Simulation summary

crystal; space group; functional; result
Li2H4TeO6; C2/m; r²SCAN+D4; formation energy -1.42 eV/atom
TaRu4Al4; Cmmm; DFT-r2SCAN; V/N 14.0 A^3/atom